Computed values

Fe₂Pd₃CuAl₆ (P4/mmm) was studied in r²SCAN, where its cell volume per atom equals 13.2 Å³ per atom. La3TiO6 (P-1) was studied in r2SCAN+U, where its cell volume per atom equals 14.5 Å³ per atom. Ba₉Nb₅Mo₇O₃₆ (C2) was studied in GGA-PBEsol, where its cell volume per atom equals 13.4 Å³ per atom. V₃Mn₃C (Fd3̄m) was studied in r²SCAN, where its cell volume per atom equals 11.9 Å³ per atom. Within r2SCAN+U, NaCu₂O₂ (Pnma) is found to have a cell volume per atom of 11.8 Å³ per atom. SrCaCo₄P₄ (P4/mmm) was studied in r²SCAN, where its cell volume per atom equals 15.4 Å³ per atom. Fe₃GaO₆ (R32) was studied in r2SCAN+U, where its cell volume per atom equals 10.0 Å³ per atom. Within r2SCAN+rVV10, Mn₂HfSe₄ (Pbam) is found to have a cell volume per atom of 21.9 Å³ per atom. Sr₃PtN₂S₂ (P2₁/c) was studied in r²SCAN, where its cell volume per atom equals 23.3 Å³ per atom. CoGaSe3 (Pmc21) was studied in r2SCAN+rVV10, where its cell volume per atom equals 21.3 Å³ per atom. Within r2SCAN+rVV10, ScC₃N₅ (P2₁/c) is found to have a cell volume per atom of 9.5 Å³ per atom. Ga2O (Pca21) was studied in r²SCAN, where its cell volume per atom equals 15.6 Å³ per atom. Within r2SCAN+rVV10, Pb₃O₂ (P2₁/m) is found to have a cell volume per atom of 22.5 Å³ per atom. CSb₇ (P2/m) was studied in r2SCAN+rVV10, where its cell volume per atom equals 28.8 Å³ per atom. BaPt₅In₂ (Pnma) was studied in r²SCAN, where its cell volume per atom equals 20.6 Å³ per atom. Within r²SCAN, YPdRuO₅ (P2₁/c) is found to have a cell volume per atom of 11.9 Å³ per atom.